Computed values

We ran r²SCAN on NaAlSi [P4/nmm] and found that its density is 2.10 g/cc and its N(E_F) is 0.12 per eV per atom.
We ran r2SCAN+rVV10, averaged at 300 K on trigonal Li₂BaCaBi₂ [P3̄m1] and found that its average effective mass of holes is 0.19 m_0.
We ran a calculation of effective masses (r2SCAN on HSE06's structure, without spin-orbit coupling) on PbWO4 [P2/c] and found that its r²SCAN mean hole effective mass m_h* is 0.82 m_0, its electron density-of-states effective mass is 3.13 m_0, its smallest principal value of the conduction-band effective mass tensor is 1.03 m_0, its heaviest principal electron mass is 4.09 m_0, its energy separation to the next conduction band at the CBM is 0.58 eV and its hole density-of-states effective mass is 1.05 m_0.
We ran r²SCAN on monoclinic calcium iodide (CaI₂) [C2/m] and found that its electronic contribution to the dielectric constant from r2SCAN is 3.56.